First-principles data

With r²SCAN, we obtain for a (331)-oriented FeRu2Ta surface (space group No. 225) a WF of 4.39 eV.